Simulation summary

DFT (r2SCAN) run on Cu₂CoPtAl₄ (space group Cmmm, #65) finished: average volume per atom = 12.9 Å3/atom
CHGNet 0.3.0 (machine-learned potential) run on RuNi3Si4 (space group Pm), +1% biaxial strain in the (001) plane finished: average volume per atom = 12.7 Å3/atom
PET-OMAD-S (machine-learned potential) run on Cd₂ZnN₂ (space group I4/mmm, #139), uniaxially strained by -1.5% along [110] finished: average volume per atom = 14.3 Å3/atom
DFT-PBE run on La3PbN (space group Pm-3m), at 1 GPa finished: average volume per atom = 26.8 Å3/atom